1. clean Rh(111) surface, surface Rh atom (bonded to 9 Rh, and to N of the adsorbate; 0.2 Å above the adsorbate-free surface's top heavy atom) beside reacted N2O (split into N2 (on Rh) and O (on Rh)), coverage 1.01 per nm²: RPBE ΔSCF on r²SCAN+rVV10 geometries (remark: other products may be lower) binding energy of the Rh 3d5/2 photoemission line (zero at the Fermi level, calibrated using one measured line) 307.31 eV, Rh 3d5/2 core-level shift with respect to the substrate line 0.09 eV